| crystal | case | functional | remark | S 2p3/2 binding energy shift relative to S bonded to C in gas-phase COS (work function of the adsorbate-free surface added) [eV] |
|---|---|---|---|---|
| bare Ru(0001) surface | S atom (bonded to C, and to Ru of the surface) of intact adsorbed COS, areal coverage of 0.99 per square nanometer | RPBE ΔSCF on r2SCAN+rVV10 geometries | not checked against measurements; at best metastable, as a reacted form is lower | -2.17 |